First-principles data

Calculations on ZrSeS (space group Cm, no. 8) with optB88-vdW (remark: doubtful: it includes the strain energy of another functional's geometry) yield a mixing energy relative to ZrS2 and ZrSe2 in the P63mc structure of 3.944 meV atom⁻¹.